Computed values

When CsKSeF6 in P312 is calculated with HSE06+BSE, the binding energy of the lowest direct exciton is 2.465 eV, the energy of the lowest bright exciton is 3.401 eV and the refractive index at 589 nm with excitons is 1.585.
We ran HSE06+BSE on InAlO3 in Pmn21 and found that its binding energy of the lowest direct exciton is 0.870 eV and its energy of the lowest bright exciton is 2.361 eV.